Simulation summary

Crystal & Space group & Case & Method & Remark & Result \\
\hline
TaNbCN & Pmm2 & B$_{C}$ center (next to 2 Nb and 4 Ta), 1 of 8 replaced & PBE & - & density of states within about 0.4 eV of the Fermi level 0.567 states/eV per atom \\
hexagonal rhenium diboride & - & Al$_{B}$ center, 1 of 16 replaced & LDA & - & density of states within about 0.4 eV of the Fermi level 0.230 states/eV per atom \\
Hf2Ti2CN3 & R3m & - & PBE & - & density of states within about 0.4 eV of the Fermi level 0.340 states/eV per atom \\
tin tungstate & I4$_1$md & - & optB86b-vdW & - & density of states within about 0.4 eV of the Fermi level 0.504 states/eV per atom \\
nickel & - & Pd$_{Ni}$ center, 1 of 27 replaced & PBE & - & density of states within about 0.4 eV of the Fermi level 1.516 states/eV per atom; spin polarisation near the Fermi level -71.93 %; net spin moment of the cell 17.82 μB; largest spin moment on one atom 0.726 μB \\
TiSnSe4 & P-3m1 & Bi substituting for Se (next to 3 Sn), 6.25% Bi & PBE+D3(BJ) & - & density of states within about 0.4 eV of the Fermi level 0.361 states/eV per atom \\
LaPd$_2$Zn & P6$_3$/mmc & neutral C$_{i}$ center, supercell of 32 atoms & PBEsol & - & density of states within about 0.4 eV of the Fermi level 0.453 states/eV per atom \\
RuSn2 & I4/mcm & As substituting for Sn, 25% As & LAK & - & density of states within about 0.4 eV of the Fermi level 0.444 states/eV per atom \\
ThRu2Ge2 & I4/mmm & Bi substituting for Ge, 1 in 10 & r2SCAN & - & density of states within about 0.4 eV of the Fermi level 0.435 states/eV per atom \\
tin ditelluride & Pa$\bar{3}$ & As$_{Te}$ center, 1 of 16 replaced & r2SCAN & - & density of states within about 0.4 eV of the Fermi level 0.254 states/eV per atom \\
HfPtSe$_2$Te$_2$ & P3m1 & neutral Te$_{i}$ center, supercell of 24 atoms & LDA & - & density of states within about 0.4 eV of the Fermi level 0.359 states/eV per atom \\
Ag$_6$InSn & P4/mmm & neutral V$_{In}$ center, supercell of 32 atoms & PBE & doubtful & density of states within about 0.4 eV of the Fermi level 0.275 states/eV per atom \\
Zr3Ti5N4 & Amm2 & neutral N vacancy (next to 4 Ti and 2 Zr), 24-atom cell & PBEsol & - & density of states within about 0.4 eV of the Fermi level 0.640 states/eV per atom \\
Ca2InN & P21/m & - & PBE & - & density of states within about 0.4 eV of the Fermi level 0.277 states/eV per atom \\
Nb$_3$As$_3$IBr$_2$ & Cm & - & LDA & - & density of states within about 0.4 eV of the Fermi level 0.568 states/eV per atom \\
Na$_5$NiSO$_2$ & P4/mmm & neutral N$_{i}$ center, supercell of 36 atoms & r2SCAN+rVV10 & doubtful & density of states within about 0.4 eV of the Fermi level 0.230 states/eV per atom; spin polarisation near the Fermi level -66.04 % \\
SnGeSe$_4$ & P2/m & As$_{Se}$ center (next to 2 Ge and 1 Sn), 1 of 16 replaced & r2SCAN+D3(BJ) & - & density of states within about 0.4 eV of the Fermi level 0.232 states/eV per atom \\
A15 Mo3Os & Pm-3n & - & PBEsol & - & density of states within about 0.4 eV of the Fermi level 0.965 states/eV per atom \\
Co2PtPdNi8 & Pm & - & revPBE & - & density of states within about 0.4 eV of the Fermi level 1.382 states/eV per atom; spin polarisation near the Fermi level -70.08 %; largest spin moment on one atom 1.889 μB \\
C$_2$As$_2$Te & P$\bar{3}$m1 & Se$_{Te}$ center, 1 of 7 replaced & PBE+D3(BJ) & - & density of states within about 0.4 eV of the Fermi level 0.244 states/eV per atom \\
LuOs$_3$B$_2$ & P6/mmm & Pt$_{Os}$ center, 1 of 18 replaced & r2SCAN & - & density of states within about 0.4 eV of the Fermi level 0.515 states/eV per atom \\
TaNbN$_2$ & P$\bar{6}$m2 & neutral V$_{Nb}$ center, supercell of 36 atoms & PBEsol & - & density of states within about 0.4 eV of the Fermi level 0.216 states/eV per atom \\
C15 NbCr2 & Fd-3m & Ta substituting for Nb, 1 in 8 & AM05 & doubtful & density of states within about 0.4 eV of the Fermi level 1.029 states/eV per atom \\
Ti$_8$C$_5$ & R$\bar{3}$m & - & WC & - & density of states within about 0.4 eV of the Fermi level 0.522 states/eV per atom \\
In$_5$AlN$_2$Sb$_4$ & Pm & - & PBEsol & - & density of states within about 0.4 eV of the Fermi level 0.185 states/eV per atom \\
Hf$_2$Ti$_3$CN$_4$ & R$\bar{3}$m & B$_{N}$ center (next to 3 Hf and 3 Ti), 8.33% B-doped & vdW-DF-cx & - & density of states within about 0.4 eV of the Fermi level 0.324 states/eV per atom \\
WMoTe$_4$ & P2$_1$/m & - & PBE & - & density of states within about 0.4 eV of the Fermi level 0.330 states/eV per atom \\
MoPAs & Cm & neutral Mo interstitial, 36-atom cell & r2SCAN & - & density of states within about 0.4 eV of the Fermi level 0.347 states/eV per atom \\
beta-AgMgSb & - & - & SCAN & - & density of states within about 0.4 eV of the Fermi level 0.314 states/eV per atom \\
Pt$_2$Pd$_2$GeSi$_3$ & Pm & Bi$_{Si}$ center (site 3 of 3), -1.6% biaxial strain in the (001) plane (indexed on the ordered cell), 16.7% Bi doping & BLYP & - & density of states within about 0.4 eV of the Fermi level 0.364 states/eV per atom \\
NbTe$_{4}$W & Pmn2$_{1}$, No. 31 & - & PBEsol & - & density of states within about 0.4 eV of the Fermi level 0.377 states/eV per atom \\
NbWCN & P3m1 & - & rev-vdW-DF2 & - & density of states within about 0.4 eV of the Fermi level 0.252 states/eV per atom \\